r2SCAN gives substitutional B on the C site (site 1 of 3) in Al1 C3 Ti2 W2 (P63mc, No. 186) (4.17% B) an a of 3.033 Å, a lattice parameter c of 23.69 Å, an avg. dopant–NN distance (6 neighbors) of 2.159 Å and an atomic volume change ΔΩ/Ω_0 of 0.202 %.
r2SCAN+rVV10 predicts that As substituting for Te (site 2 of 4) in WMoS2Te2 (Pm) (1 in 8) has an a of 5.773 Å, a b of 3.331 Å, a lattice parameter c of 13.44 Å, an avg. dopant–NN distance (3 neighbors) of 2.548 Å and an atomic volume change ΔΩ/Ω_0 of -2.295 %.
r2SCAN gives Ge substituting for Al in TiCuAl4 (I4/mmm) (25% Ge) an a of 6.250 Å, a lattice parameter c of 5.539 Å, an avg. dopant–NN distance (6 neighbors) of 2.645 Å and an atomic volume change ΔΩ/Ω_0 of -2.503 %.
r2SCAN predicts that In3 Pt12 Ti1 (P4/mmm, No. 123) has an a of 3.995 Å and a lattice parameter c of 15.97 Å.
r2SCAN gives Al8 Cu3 Ru1 (Pm-3m, No. 221) an a of 5.777 Å.
r2SCAN gives Ti2NbCo3 (Imma) an a of 4.069 Å, a b of 6.571 Å, a lattice parameter c of 11.75 Å, a crystal density of 7.726 g/cm3, a mean nearest-neighbor separation of 2.505 Å and a shortest nearest-neighbor distance of 2.460 Å.
r2SCAN predicts that ordered In0.5Al0.5P (I-42d, No. 122) has an a of 5.688 Å and a lattice parameter c of 11.30 Å.
r2SCAN gives substitutional Mg on the Zn site (site 2 of 2) in Zn2SiO4 (zinc silicate) (R-3, No. 148) (1 in 12) an a of 13.95 Å, a lattice parameter c of 9.294 Å, an avg. dopant–NN distance (4 neighbors) of 1.942 Å and an atomic volume change ΔΩ/Ω_0 of 0.018 %.
r2SCAN gives substitutional S on the N site (site 2 of 2) in As2 Ga7 N2 P3 (P1, No. 1) (1 in 4) an a of 3.819 Å, a b of 6.484 Å, a lattice parameter c of 11.14 Å, an avg. dopant–NN distance (4 neighbors) of 2.420 Å and an atomic volume change ΔΩ/Ω_0 of 4.576 %.
PBEsol gives Fe4 Mo1 Ta1 (P-3m1, No. 164) (remark: doubtful) an a of 4.660 Å, a lattice parameter c of 7.687 Å, a crystal density of 11.49 g/cm3, a mean nearest-neighbor separation of 2.436 Å and a shortest nearest-neighbor distance of 2.270 Å.
PBEsol predicts that IrB (iridium monoboride) (Pnma, No. 62) has an a of 5.749 Å, a b of 3.823 Å, a lattice parameter c of 4.036 Å, a crystal density of 15.20 g/cm3, a mean nearest-neighbor separation of 2.095 Å and a shortest nearest-neighbor distance of 2.095 Å.
r2SCAN predicts that substitutional Al on the Pt site in Mg4 Pt1 Si2 (R-3m, No. 166) (1 in 4) has an a of 4.419 Å, a lattice parameter c of 25.28 Å, an avg. dopant–NN distance (2 neighbors) of 2.396 Å and an atomic volume change ΔΩ/Ω_0 of 1.118 %.